At the ωB97X-D3(BJ) level, gaseous GeCl3(SMe)⁻ (doublet, anion of: trichloro(methanethiolato)germane) shows a Hirshfeld charge on Ge of 0.21 e, a Hirshfeld q$_{min}$(Cl) of -0.35 e, a most positive Hirshfeld charge on a single Cl atom of -0.27 e, a Hirshfeld charge on the methanethiolato ligand of -0.23 e, a Hirshfeld spin population on the Ge atom of 0.42 and a lowest spin population on an individual chlorine atom from Hirshfeld analysis of 0.07.
At the ωB97X-D3(BJ) level, gaseous GeMe3(NHMe) (name: trimethyl(methylamino)germane) shows a Hirshfeld charge on Ge of 0.44 e, a lowest Hirshfeld charge on a single methyl ligand of -0.10 e, a maximum Hirshfeld charge on a single methyl ligand of -0.09 e and a Hirshfeld charge on the methylamido ligand of -0.16 e.
According to ωB97X-D3(BJ), gaseous GeH2(OMe) (name: dihydrido(methoxo)germanium) has a Hirshfeld charge on Ge of 0.29 e, a min. Hirshfeld charge, single terminal H on central Ge of -0.06 e, a most positive charge from Hirshfeld population analysis for a terminal hydrogen attached to the germanium centre of -0.05 e, a Hirshfeld charge on the methoxy ligand of -0.19 e, a Hirshfeld spin population on the Ge atom of 0.72 and a lowest net Hirshfeld spin on a single-atom hydrogen ligand of the germanium center of 0.07.
According to ωB97X-D3(BJ), gaseous GeMe(SiH3) (name: methyl(silyl)germanium) has a Hirshfeld charge on Ge of 0.19 e, a net Hirshfeld charge on the Me ligand of -0.10 e and a net Hirshfeld charge of the SiH3 fragment of -0.08 e.
At the ωB97X-D3(BJ) level, gaseous GeF2(OH)2⁻ (doublet, anion of: difluorodihydroxygermane) shows a Hirshfeld charge on Ge of 0.30 e, a Hirshfeld charge q(F) per atom of -0.37 e, a Hirshfeld charge per hydroxo ligand of -0.28 e, a Hirshfeld spin population on the Ge atom of 0.64, an unpaired spin population on each fluorine from Hirshfeld analysis of 0.12 and a spin population on each coordinated hydroxide from Hirshfeld analysis of 0.06.
At the ωB97X-D3(BJ) level, gaseous GeH2(PH3) (name: dihydrido(phosphine)germanium) shows a Hirshfeld charge on Ge of -0.06 e, a Hirshfeld net atomic charge of each hydrogen atom bonded only to the central germanium atom of -0.10 e and a net charge on coordinated phosphine from Hirshfeld population analysis of 0.27 e.
At the ωB97X-D3(BJ) level, gaseous GeH(OMe)2⁺ (singlet, cation of: hydridodimethoxogermanium) shows a Hirshfeld charge on Ge of 0.86 e, a Hirshfeld net atomic charge of the lone H substituent at the central Ge of 0.07 e and a Hirshfeld charge on each methoxy ligand of 0.04 e.
At the ωB97X-D3(BJ) level, gaseous GeH⁺ (singlet, cation of: germylidyne radical) shows a Hirshfeld charge on Ge of 1.02 e and a Hirshfeld charge on H of -0.02 e.
At the ωB97X-D3(BJ) level, gaseous GeH2(SMe2)⁻ (doublet, in loosely held pieces, anion of: (dimethyl sulfide)dihydridogermanium) shows a Hirshfeld charge on Ge of -0.54 e and a Hirshfeld spin population on the Ge atom of 0.89.
According to ωB97X-D3(BJ), gaseous GeCl4(PMe3)⁺ (doublet, in loosely held pieces, cation of: tetrachloro(trimethylphosphine)germanium) has a Hirshfeld charge on Ge of 0.41 e, a Hirshfeld q$_{min}$(Cl) of -0.12 e, a most positive Hirshfeld charge on a single Cl atom of 0.06 e, a Hirshfeld spin population on the Ge atom of 0.59, a lowest spin population on an individual chlorine atom from Hirshfeld analysis of 0.00 and a highest Hirshfeld-partitioned spin population at a single Cl center of 0.14.
At the ωB97X-D3(BJ) level, gaseous GeMe3(NH2) (name: aminotrimethylgermane) shows a Hirshfeld charge on Ge of 0.44 e, a lowest Hirshfeld charge on a single methyl ligand of -0.10 e, a maximum Hirshfeld charge on a single methyl ligand of -0.09 e and a sum of Hirshfeld atomic charges in the amido ligand of -0.16 e.
According to ωB97X-D3(BJ), gaseous GeMe3(OPh)⁺ (doublet, cation of: trimethyl(phenoxy)germane) has a Hirshfeld charge on Ge of 0.52 e, a Hirshfeld charge per methyl ligand of -0.01 e, a Hirshfeld charge on the phenoxo ligand of 0.50 e, a Hirshfeld spin population on the Ge atom of 0.01, a Hirshfeld spin density on each methyl ligand of 0.01 and a Hirshfeld spin population on the phenoxo ligand of 0.98.